Calculated properties

- Ti6N2O (P-31m), Bi substituting for Ti, 16.7% Bi: HSE12 density of states within about 0.4 eV of the Fermi level 0.233 states/eV per atom